With MACE-MPA-0 (machine-learned potential), we obtain for Y2H2SOSe2 (Pm) (remark: doubtful: the cell and its end members may not have kept one structure) an energy of mixing from YHOSe and YHSSe in the P21/m structure of 83.37 meV/atom.